First-principles data

SnAg5 (space group R32) by hybrid DFT (HSE06) → formation enthalpy -0.01 eV atom⁻¹
BaRhSi3 (space group I4mm) by DFT (r2SCAN) → density 5.561 g/cm3, mean distance to the closest neighbouring atom 2.625 Å, lattice parameter along the a axis 4.355 Å, c 10.22 Å, mean bond length between the Rh site and its 5 nearest neighbours 2.458 Å
W2Mo (space group Cmmm) by WC → near-Fermi-level density of states (DOS, window half-width ≈ 0.2 eV) 0.511 states/eV per atom
TiNiB4 (space group Cmmm) by DFT (PBEsol) → Debye temperature from elastic constants 805.3 K
ordered Sr0.5Ca0.5Cl2 (space group P4/nmm), (2,2) superlattice by DFT (PBEsol) → density 2.887 g/cm3, mean distance to the closest neighbouring atom 2.920 Å, lattice parameter along the a axis 4.779 Å, c 13.57 Å, mean Sr–neighbor distance (8 nearest neighbors) 2.963 Å, mean Ca–neighbor distance (8 nearest neighbors) 2.899 Å
InYAgNaI6 (space group R3), (0001) in-plane biaxial strain of -2% by DFT (PBEsol) → energy difference ΔE with respect to the unstrained lattice 1.764 meV/atom, average in-plane normal stress (+ tensile, − compressive) -0.372 GPa
ordered Al0.5In0.5SiS3 (space group Cm) by LMBJ → harmonic average of the effective mass of holes over crystal directions 1.425 m_0
Ga2Te2S3 (space group C2/m) by SevenNet-0+D3(BJ) (machine-learned potential) → atomic volume 25.7 Å3/atom
PbIn2GeTe2 (space group Cm) by PET-OMAD-S (machine-learned potential) (remark: doubtful: it includes the strain energy of another functional's geometry) → ΔE_mix vs. R-3m InGeTe and R-3m InPbTe 2.745 meV/atom
Zn3PbS4 (space group P-43m) by PBEsol+D3(BJ) → formation enthalpy -0.61 eV atom⁻¹
HfZrMoRh (space group P4mm) by WC → near-Fermi-level density of states (DOS, window half-width ≈ 0.2 eV) 0.826 states/eV per atom, mean magnitude of the group velocity on the Fermi surface 3.380 10⁵ m/s
Pt4MoTa (space group Pmmm) by HISS → atomic volume 15.1 Å3/atom